First-principles data

The (110) surface of rock-salt RbBr (Fm-3m) (14.5 Å film) was studied in DFT-PBEsol, where its specific surface energy equals 0.2 J m⁻².
The (100) surface of KLaC2O6 (Pmn21) (5.1 Å film) was studied in SevenNet-0 (machine-learned potential), where its specific surface energy equals 0.6 J m⁻².
Within DFT-r2SCAN, the (110) surface plane of Ba2PtH6 (#64) (8.2 Å thin film) (remark: doubtful: it includes the strain energy of another functional's geometry) is found to have a specific surface energy of 0.6 J m⁻².
Within DFT-PBEsol, the (010) surface of InGaAlP3 (Cm) (3.9 Å film) is found to have a specific surface energy of 0.7 J m⁻².
Within DFT (LDA), the (10-10) surface plane of hcp scandium (#194) (8.6 Å thin film) (remark: doubtful: it includes the strain energy of another functional's geometry) is found to have a specific surface energy of 1.3 J m⁻².
The (001) surface plane of ZrSi2-type hafnium digermanide (7.4 Å thin film) was studied in SevenNet-0 (machine-learned potential), where its specific surface energy equals 1.2 J m⁻².
Within DFT (LDA), the (110) surface plane of GeSiO4 (#109) (6.5 Å thin film) (remark: doubtful: it includes the strain energy of another functional's geometry) is found to have a specific surface energy of 1.4 J m⁻².
When TaC (phase not stated) is measured, the mean surface energy is 1.29 J/m² (1373 K). Within PET-OMat-S (machine-learned potential), the (11-20) surface plane of WC-type tantalum carbide (6.0 Å thin film) is found to have a specific surface energy of 2.3 J m⁻².
The (001) surface plane of ZnSb2 (#205) (16.4 Å thin film) was studied in r²SCAN+D4, where its specific surface energy equals 0.3 J m⁻².
The (11-20) surface of 1H-CaAlSi (P-6m2) (8.4 Å film) was studied in DFT-r2SCAN (remark: doubtful: it includes the strain energy of another functional's geometry), where its specific surface energy equals 1.1 J m⁻².
Within SevenNet-l3i5 (machine-learned potential), the (010) surface of ZrTaMo (Cmmm) (13.9 Å film) is found to have a specific surface energy of 1.3 J m⁻².
The (10-10) surface of Sc2InN3 (P-3m1) (8.4 Å film) was studied in DFT-r2SCAN, where its specific surface energy equals 3.0 J m⁻².